Formula  Space group  experiment  Functional  Computed energy gap [eV]
cubic Laves phase GdMg2  -  -  PBE  0.0
Rb2LuScCl6  P-3m1  -  HSEsol  0.0
Cr3O2F4  P21/c  -  r2SCAN+U  0.7
cesium calcium chloride (CsCaCl3)  Cmcm  -  r2SCAN+rVV10  5.6
cadmium metaborate (CdB2O4)  Aea2  -  r2SCANh  5.0
KNbSe2  P63/mmc  -  r²SCAN  0.9
B-type lutetium oxide  -  Lu2O3 (cubic, Ia-3): band gap 5.8 eV  DD-r2SCANH with spin-orbit coupling  6.7
SrPbO2  Cc  -  HSE06  2.4